Within HSE06-D3//r2SCAN+rVV10, GaMe3 adsorbed on 4H-SiC(0001), with one OH on each top Si atom (coverage 1.02 × 10¹⁴ cm⁻², molecular state) (remark: not checked against measurements; an idealized termination) is found to have an E_slab+ads − E_slab − E_ads,free of -0.59 eV. Within ωB97M-V/C-PCM//B3LYP-D4, acid hydrolysis of the Si–O bond in the SiO₂ cluster model Si(OSiH₃)F₂-OSiH₃ by aqueous H₃O⁺ (associative attack at 1 molar etchant, with 3 more water molecules included explicitly) (remark: this method missed its lab check; probably too high, as the hydronium must stay beside the bond) is found to have a free energy of the H-transfer transition state TS3 relative to the isolated reactants at 25 °C of 85.7 kJ mol⁻¹, a Gibbs free energy of the fourth intermediate (adduct) relative to the separated reactants at 25 °C of 86.4 kJ mol⁻¹, a Gibbs energy change from the separated reactants to the fifth intermediate (adduct) at 25 °C of 83.1 kJ mol⁻¹, a ΔG(TS4) vs. separated reactants (Si–O cleavage, 25 °C) of 90.2 kJ mol⁻¹ and a ΔG(separated reactants → product complex) at 25 °C of 67.6 kJ mol⁻¹. A Hf atom (in Cl3Hf; bonded to 3 Cl, and to 3 O of the surface) of the adsorbed product of the step O-H* + HfCl4 → O-HfCl3* + HCl on amorphous Al₂O₃ surface at a coverage of 7.2 OH per nm² (at a coverage of 0.90/nm²) was studied in PBEsol ΔSCF on r2SCAN+rVV10 geometries (remark: not checked against measurements; one small patch, and a learned potential made the glass; the surface is metastable, as it has a lower form; the product may have lower forms; less sure for a transition metal in a compound), where its XPS chemical shift of Hf 4f7/2 vs. Hf bonded to 4 Cl in HfCl₄(g) equals -2.12 eV. Within r2SCAN+rVV10, SiMe3(NMe2) adsorbed on hydroxylated monoclinic HfO2(-111), with 2.3 terminal OH and 2.3 bridging OH per nm² (coverage 0.76 × 10¹⁴ cm⁻², molecular state) is found to have a net atoms-in-molecules (Bader) charge on the adsorbate of 0.07 e and a vacuum level shift upon adsorption of -0.58 eV.